First-principles data

## IrTiSi (Pnma), under 15 GPa
r2SCAN results
reflectance at 589 nm: 52.00 %
refractive index at 589 nm: 3.644
extinction coefficient at 589 nm: 2.967
refractive index at 193 nm: 2.013
extinction coefficient at 193 nm: 2.183

## NiGdO2 (P4/mmm), under 4 GPa
PBEsol results
volume: 11 Å³ per atom